First-principles data

AgCuCl2 (No. 160), at 6 GPa / PBEsol (remark: without LO-TO splitting) / highest optical phonon frequency at Γ 344 cm^-1
ordered MoS1.5Se0.5, free-standing 2D crystal, +2% biaxial strain in its plane / PBE (remark: doubtful) / E_vac − E_VBM 5.88 eV
Mo2SSeTe2 (No. 156), -1.5% biaxial strain in the (0001) plane / HSE06@PBE / calculated Eg 0.69 eV
scandium nitride (No. 187) / PBEsol / mass per unit volume 4.260 g/cm3 / average nearest-neighbor distance 2.263 Å / a-axis length 3.078 Å / unit-cell parameter c 2.802 Å / min. NN distance for Sc 2.263 Å; vs lab value: ScN (phase not stated): density = 4.21 g/cm³ (theoretical density, cubic)
Mn3Ge (Pm-3m), on the lattice of Ni3Ge / PBE / total magnetic moment per atom 1.21 μ_B/atom; vs lab value: unstrained Mn3Ge (D0_22, I4/mmm): saturation moment per atom = 0.23 μB (298 K, composition Mn3.4Ge)
LaZnPO (No. 129), +1% biaxial strain in the (100) plane, other dimensions held / PET-OMAD-S (machine-learned potential) / frequency of the lowest Γ-point optical mode (negative values denote imaginary frequencies) 34.26 cm^-1
WMoTe4 (Cm), +1.6% uniaxial strain along [010] / HSE06@PBE / calculated Eg 1.17 eV
ZnMnSeS (No. 156), +1.6% biaxial strain in the (0001) plane / MACE-MPA-0 (machine-learned potential) / V/N 23.6 A^3/atom
Pb2ZrSnO6 (I4mm) / SevenNet-0 (machine-learned potential) / ΔHf -1.96 eV atom⁻¹
ordered Sc0.5Al0.5N (No. 123), -0.8% biaxial strain in the (110) plane / MACE-MPA-0 (machine-learned potential) / frequency of the lowest Γ-point optical mode (negative values denote imaginary frequencies) 148.2 cm^-1
CdSn3O4 (P4mm) / optB88-vdW / hole effective mass (harmonic mean over directions) 1.096 m0
Ag2AuAsCl6 (No. 225), on the lattice of K2AuAsCl6 / PBEsol / average nearest-neighbor distance 2.720 Å / average of the 12 shortest interatomic distances from the Ag site 3.590 Å
HfZrTi2Se8 (No. 25) / MACE-MPA-0 (machine-learned potential) / frequency of the lowest Γ-point optical mode (negative values denote imaginary frequencies) -106.1 cm^-1
LiAu2 (No. 191) / PET-OMat-S (machine-learned potential) / V/N 17.9 A^3/atom
ordered Ge0.75Si0.25O2 (No. 12), -0.8% uniaxial strain along [001] / rev-vdW-DF2 / me* 0.28 m0
titanium orthosilicate (No. 216), at 6 GPa / WC (remark: doubtful) / hole effective mass (harmonic mean over directions) 1.612 m0